Computed values

Formula  System  Theory  Remark  Result
reaction Si2H6* → 2 SiH3* on Si-terminated C54-TiSi2(111) precovered with 8.8 Br per nm²  slab cell with a surface area of 1.36 nm²  r2SCAN+rVV10//rev-vdW-DF2  not checked against measurements; the surface itself rearranges; an adsorbed state may be short-lived; the layer has a lower arrangement that the search missed; may include a further rebuilding of the surface; the layer is metastable  surface reaction energy ΔE, each adsorbate in its own cell 1.29 eV
interstitial O in a non-crystalline In-Ga-Zn mixed oxide (In:Ga:Zn = 5:1:6 by moles of metal)  at a site where it rests at charge 0 as a peroxide ion, with O bonded to Zn at 2.15 Å, In at 2.26 Å, Zn at 2.45 Å, and O bonded to Zn at 2.01 Å, In at 2.23 Å, Ga at 2.32 Å  HISS  a learned potential made the glass; not checked against measurements, and a related check on crystals missed; one site in one model  transition level (0/2-) below E$_c$ 0.76 eV; transition level (0/2-) above E$_v$ 2.26 eV